MACE-MPA-0 (machine-learned potential) predicts that InGaSb₂ [P3m1] has a lowest q = 0 optical phonon frequency ν_opt (minus sign if imaginary) of 42.86 cm⁻¹.

SevenNet-l3i5 (machine-learned potential) predicts that HfZr₂N₃ [I4/mmm] has a lowest q = 0 optical phonon frequency ν_opt (minus sign if imaginary) of 115.5 cm⁻¹.

GGA-PBEsol gives Hf₂TiC₃ [Cmmm] a lowest q = 0 optical phonon frequency ν_opt (minus sign if imaginary) of 139.9 cm⁻¹.

GGA-PBE predicts that WMoN₂ [P3m1] has a lowest q = 0 optical phonon frequency ν_opt (minus sign if imaginary) of 94.99 cm⁻¹.